{"formula": "single gas-phase pair of neutral C and Ag atoms", "case": "lowest-energy state found, μ > 0 for Ag(δ+) polarity", "xc": "scalar-relativistic r2SCAN", "dipole moment (0.45 Å apart) [D]": -1.38, "dipole moment (0.5 Å apart) [D]": -1.93, "dipole moment (0.6 Å apart) [D]": -3.60, "dipole moment (0.7 Å apart) [D]": -3.05, "dipole moment (0.8 Å apart) [D]": -2.73, "dipole moment (0.9 Å apart) [D]": -2.31}
{"formula": "gaseous Zr(SiHCl2)Cl3", "xc": "ωB97X-D3(BJ)", "dipole moment [D]": 2.03}